We ran rev-vdW-DF2 on P on Cl's site in free-standing monolayer BiOCl (remark: the same atoms are lower as another defect; not checked against measurements) and found that its formation energy when neutral (from black P and Cl2 gas) is 4.53 eV.
We ran DFT-HSE06 on W_Se point defect in suspended monolayer 2H-MoSe2 (remark: a lower bound, as the guest's own compounds aren't counted; not checked against measurements) and found that its formation energy of the neutral defect under Mo-rich conditions, with μ_W referenced to bcc W is 4.99 eV and its formation energy of the neutral defect under Se-rich conditions, with μ_W referenced to bcc W is 6.15 eV.